First-principles data

- Re₂S₂SeTe (space group P3m1): rev-vdW-DF2 E_form -0.10 eV atom⁻¹
- CaSe₃ (space group Pc): MS-PBEl E_form -0.94 eV atom⁻¹
- Sc₂RuAl (space group Fm3̄m): PBEsol E_form -0.50 eV atom⁻¹
- YCoSn2 (space group Cmcm): LDA (remark: doubtful: it includes the strain energy of another functional's geometry) E_form -0.56 eV atom⁻¹
- Ga₅AlN₂As₄ (space group P3m1): PBEsol E_form -0.14 eV atom⁻¹
- K₄ZnSb₂ (space group R3̄m): PET-OMAD-S (machine-learned potential) E_form -0.41 eV atom⁻¹
- SrPd₄Ag (space group F4̄3m): PBEsol E_form -0.30 eV atom⁻¹
- MgHN (space group Ama2): PET-MAD-S 1.6 (machine-learned potential) E_form -0.72 eV atom⁻¹
- Al₂PSb (space group Cm): LDA E_form -0.35 eV atom⁻¹
- KAuTe₂ (space group P4/mbm): PET-OMat-S (machine-learned potential) E_form -0.53 eV atom⁻¹
- TaNi₂B₂ (space group I4/mmm): rVV10 E_form -0.46 eV atom⁻¹
- SnSi₂Ge₂ (space group Cm): PET-MAD-S 1.6 (machine-learned potential) E_form 0.07 eV atom⁻¹
- CuRhS2 (space group R-3m): SevenNet-l3i5 (machine-learned potential) E_form -0.33 eV atom⁻¹
- LiCu₃O₂ (space group P2): MACE-MPA-0+D3(BJ) (machine-learned potential) E_form -0.78 eV atom⁻¹
- BaPH (space group R3m): PBEsol E_form -0.77 eV atom⁻¹
- Ti2GaS (space group R3m): SevenNet-l3i5 (machine-learned potential) E_form -0.92 eV atom⁻¹
- Mg₃Y₂Hf (space group P4/mmm): rMS-RPBEl E_form 0.04 eV atom⁻¹
- HfTiZnIn (space group P4mm): r²SCAN+SOC E_form -0.21 eV atom⁻¹
- Hf₂AgGa (space group Fm3̄m): LDA (remark: doubtful: it includes the strain energy of another functional's geometry) E_form -0.22 eV atom⁻¹
- TiV2MoO6 (space group R3): r2SCAN (remark: doubtful) E_form -2.60 eV atom⁻¹
- Na₂LiGaI₄ (space group I4/mmm): r2SCAN E_form -1.26 eV atom⁻¹
- TaWRu₆ (space group P4/mmm): HSE06 E_form -0.15 eV atom⁻¹
- ZrPdTe₄ (space group P3̄m1): OFR2 E_form -0.65 eV atom⁻¹
- Mo₄C (space group I4₁/amd): PBEsol E_form 0.24 eV atom⁻¹